| formula | space group | functional | result | lab value |
|---|---|---|---|---|
| tetragonal dimolybdenum boride | - | r²SCAN | density 9.24 g/cm³; decomposition energy ΔE_d (compound minus competing phases) 24 meV per atom; atomization energy per atom 6.14 eV/atom; DOS at E_F 0.66 per eV per atom | density = 9.31 g/cm³ (CuAl2 type, X-ray density) |
| RuBi12O20 | I23, #197 | r²SCAN | density 9.08 g/cm³; decomposition energy ΔE_d (compound minus competing phases) 41 meV per atom; atomization energy per atom 3.98 eV/atom | - |
| AlPmO3 | R-3c, #167 | r²SCAN | density 6.96 g/cm³; decomposition energy ΔE_d (compound minus competing phases) -78 meV per atom | - |
| Hf2Ge2TeSe | P4mm | r2SCAN+rVV10 | density 9.54 g/cm³; decomposition energy ΔE_d (compound minus competing phases) 20 meV per atom; atomization energy per atom 5.38 eV/atom; DOS at E_F 0.09 per eV per atom | - |
| HfLaO3F | Cc, #9 | r²SCAN | density 7.46 g/cm³; decomposition energy ΔE_d (compound minus competing phases) 62 meV per atom; atomization energy per atom 7.21 eV/atom | - |
| CuLa2SiI | P63/mmc, #194 | r²SCAN | density 6.13 g/cm³; decomposition energy ΔE_d (compound minus competing phases) -26 meV per atom; atomization energy per atom 4.54 eV/atom; DOS at E_F 0.64 per eV per atom | - |
| Rh2RaP4 | I4/mmm, #139 | r²SCAN | density 6.81 g/cm³; decomposition energy ΔE_d (compound minus competing phases) 72 meV per atom; atomization energy per atom 4.51 eV/atom; DOS at E_F 0.45 per eV per atom | - |
| Sn2Rh3ScSr | P4/nmm, #129 | r2SCAN+rVV10 | density 8.03 g/cm³; decomposition energy ΔE_d (compound minus competing phases) -11 meV per atom; atomization energy per atom 5.23 eV/atom; DOS at E_F 0.28 per eV per atom | - |
| Zr16Cd5Ga5N8 | R3m | r²SCAN | density 7.16 g/cm³; decomposition energy ΔE_d (compound minus competing phases) 73 meV per atom; atomization energy per atom 5.49 eV/atom; DOS at E_F 0.36 per eV per atom | - |
| Zr3Y5N8 | R-3m, #166 | r²SCAN | density 6.39 g/cm³; decomposition energy ΔE_d (compound minus competing phases) 4 meV per atom; atomization energy per atom 6.72 eV/atom; DOS at E_F 0.21 per eV per atom | - |
| Zr21Sc6C26 | Fm-3m, #225 | r²SCAN | density 5.90 g/cm³; decomposition energy ΔE_d (compound minus competing phases) 21 meV per atom; atomization energy per atom 7.35 eV/atom; DOS at E_F 0.20 per eV per atom | - |
| Pb2IrSr | Cmcm, #63 | rev-vdW-DF2 | density 11.11 g/cm³; decomposition energy ΔE_d (compound minus competing phases) 70 meV per atom; DOS at E_F 0.55 per eV per atom | - |
| CuNi3C | Pm-3m, #221 | r²SCAN | density 8.18 g/cm³; decomposition energy ΔE_d (compound minus competing phases) 125 meV per atom; atomization energy per atom 4.96 eV/atom; DOS at E_F 0.55 per eV per atom | - |
| Na2SrO2 | P-3m1 | r2SCAN+rVV10 | density 3.70 g/cm³; decomposition energy ΔE_d (compound minus competing phases) 17 meV per atom; atomization energy per atom 4.01 eV/atom | - |
| Al6Ga3CdHg3Pd3Ir8 | P4mm, #99 | r²SCAN | density 13.13 g/cm³; decomposition energy ΔE_d (compound minus competing phases) 31 meV per atom; atomization energy per atom 4.92 eV/atom; DOS at E_F 0.19 per eV per atom | - |
| BiCdSb | P1, #1 | r2SCAN+rVV10 | density 8.46 g/cm³; decomposition energy ΔE_d (compound minus competing phases) 116 meV per atom; atomization energy per atom 2.14 eV/atom; DOS at E_F 0.38 per eV per atom | - |
| Zr2O | Pnnm | r²SCAN | density 6.92 g/cm³; atomization energy per atom 6.70 eV/atom; DOS at E_F 0.387 per eV per atom | - |
| Sr7LaFeNb15O48 | P1 | r²SCAN | density 5.21 g/cm³; decomposition energy ΔE_d (compound minus competing phases) 13 meV per atom; atomization energy per atom 6.60 eV/atom | - |
| SnRhCa | Pnma, #62 | r²SCAN | density 6.59 g/cm³; atomization energy per atom 4.35 eV/atom; DOS at E_F 0.468 per eV per atom | - |
| Sn2Ni5Co | Amm2, #38 | r²SCAN | density 9.67 g/cm³; decomposition energy ΔE_d (compound minus competing phases) 76 meV per atom; atomization energy per atom 4.38 eV/atom; DOS at E_F 0.62 per eV per atom | - |
| GaPt2GeSe8 | P2/m, #10 | r²SCAN | density 7.34 g/cm³; decomposition energy ΔE_d (compound minus competing phases) 72 meV per atom; atomization energy per atom 3.57 eV/atom; DOS at E_F 0.35 per eV per atom | - |
| WRh2O6 | P42/mnm, #136 | r2SCAN+U | density 8.30 g/cm³; decomposition energy ΔE_d (compound minus competing phases) -3 meV per atom | - |
| Ta2Pb3S4 | R-3m, #166 | r2SCAN+rVV10 | density 9.09 g/cm³; decomposition energy ΔE_d (compound minus competing phases) 25 meV per atom; atomization energy per atom 5.10 eV/atom; DOS at E_F 0.33 per eV per atom | - |
| calcium perrhenate (CaRe2O8) | I-4, #82 | r²SCAN | density 5.50 g/cm³; atomization energy per atom 5.76 eV/atom | CaRe2O8 (phase not stated): density = 4.94 g/cm³ |